YGa0.75In0.25O3/Sr0.5Pb0.5TiO3 on Sr0.5Pb0.5TiO3(001) by a dielectric-dependent hybrid + SOC (remark: this method failed a lab check: barrier for electrons) => electron barrier from the first layer into the second -1.920 eV
Al<sub>0.25</sub>Ga<sub>0.75</sub>As<sub>0.0625</sub>Sb<sub>0.9375</sub>/In<sub>0.75</sub>Ga<sub>0.25</sub>As heterostructure, (001) orientation, at the in-plane lattice constant of GaSb by HSE06 + SOC => electron barrier from the first layer into the second -1.006 eV, hole barrier from the first layer into the second 0.372 eV, calculated first layer's gap 0.827 eV, calculated second layer's gap 0.194 eV
Si<sub>0.3125</sub>Ge<sub>0.6875</sub>/silicon heterostructure, (001) orientation, at the in-plane lattice constant of Si<sub>0.75</sub>Ge<sub>0.25</sub> by HSE06 + SOC => electron barrier from the first layer into the second -0.401 eV, hole barrier from the first layer into the second 0.591 eV, calculated first layer's gap 0.771 eV, calculated second layer's gap 0.961 eV
In<sub>0.5</sub>Ga<sub>0.5</sub>As/In<sub>0.5625</sub>Al<sub>0.1875</sub>Ga<sub>0.25</sub>As heterostructure, (001) orientation, at the in-plane lattice constant of InP by HSE06 + SOC => electron barrier from the first layer into the second 0.135 eV, hole barrier from the first layer into the second 0.095 eV, calculated first layer's gap 0.652 eV, calculated second layer's gap 0.882 eV
Ba<sub>0.5</sub>Sr<sub>0.5</sub>Sn<sub>0.5</sub>Ti<sub>0.5</sub>O<sub>3</sub>/YLuO<sub>3</sub> heterostructure, (001) orientation, at the in-plane lattice constant of Ba<sub>0.5</sub>Sr<sub>0.5</sub>Sn<sub>0.5</sub>Ti<sub>0.5</sub>O<sub>3</sub> by a dielectric-dependent hybrid + SOC (remark: this method failed a lab check: barrier for electrons) => electron barrier from the first layer into the second 1.868 eV
gallium arsenide/Si<sub>0.09375</sub>Ge<sub>0.90625</sub> heterostructure, (110) orientation, at the in-plane lattice constant of GaAs by HSE06 + SOC (remark: this method failed a lab check: barrier for electrons) => electron barrier from the first layer into the second -0.026 eV
β-Al1.25In0.25Ga0.5O3/β-Al0.75In0.5Ga0.75O3 on β-Ga2O3(010) by a dielectric-dependent hybrid + SOC => electron barrier from the first layer into the second -0.789 eV, calculated first layer's gap 5.919 eV, calculated second layer's gap 4.960 eV
Zn<sub>0.1875</sub>Mg<sub>0.8125</sub>S/germanium heterostructure, (110) orientation, at the in-plane lattice constant of Ge by HSE06 + SOC (remark: this method failed a lab check: barrier for electrons) => electron barrier from the first layer into the second -0.414 eV
sodium niobate/potassium tantalate heterostructure, (001) orientation, at the in-plane lattice constant of SrTiO<sub>3</sub> by a dielectric-dependent hybrid + SOC (remark: this method failed a lab check: barrier for electrons) => electron barrier from the first layer into the second 0.275 eV
β-Al<sub>0.25</sub>In<sub>0.25</sub>Ga<sub>1.5</sub>O<sub>3</sub>/β-In<sub>0.25</sub>Ga<sub>1.75</sub>O<sub>3</sub> heterostructure, (−201) orientation, at the in-plane lattice constant of β-In<sub>0.25</sub>Ga<sub>1.75</sub>O<sub>3</sub> by a dielectric-dependent hybrid + SOC => electron barrier from the first layer into the second -0.145 eV, calculated first layer's gap 4.881 eV, calculated second layer's gap 4.757 eV
aluminum nitride/In<sub>0.0625</sub>Al<sub>0.8125</sub>Ga<sub>0.125</sub>N heterostructure, (10−10) orientation, at the in-plane lattice constant of AlN by HSE06 + SOC => electron barrier from the first layer into the second -0.584 eV, calculated first layer's gap 5.635 eV, calculated second layer's gap 4.777 eV
Ge/Si0.78125Ge0.21875 on Si0.75Ge0.25(001) by HSE06 + SOC => electron barrier from the first layer into the second -0.370 eV, hole barrier from the first layer into the second 0.810 eV, calculated first layer's gap 0.583 eV, calculated second layer's gap 1.023 eV
In0.375Al0.625P/In0.125Al0.1875Ga0.6875As on GaAs(001) by HSE06 + SOC => electron barrier from the first layer into the second 0.004 eV, hole barrier from the first layer into the second -0.761 eV, calculated first layer's gap 2.141 eV, calculated second layer's gap 1.384 eV
AlAs<sub>0.6875</sub>P<sub>0.3125</sub>/gallium phosphide heterostructure, (001) orientation, at the in-plane lattice constant of GaP by HSE06 + SOC => electron barrier from the first layer into the second 0.546 eV, hole barrier from the first layer into the second -0.069 eV, calculated first layer's gap 1.741 eV, calculated second layer's gap 2.218 eV
GaSb/AlAs0.125Sb0.875 on GaSb(110) by HSE06 + SOC => electron barrier from the first layer into the second 0.404 eV, hole barrier from the first layer into the second 0.520 eV, calculated first layer's gap 0.593 eV, calculated second layer's gap 1.517 eV
Al<sub>0.75</sub>Ga<sub>0.25</sub>As/GaAs<sub>0.5</sub>P<sub>0.5</sub> heterostructure, (001) orientation, at the in-plane lattice constant of GaAs by HSE06 + SOC => electron barrier from the first layer into the second 0.058 eV, hole barrier from the first layer into the second -0.285 eV, calculated first layer's gap 1.961 eV, calculated second layer's gap 1.734 eV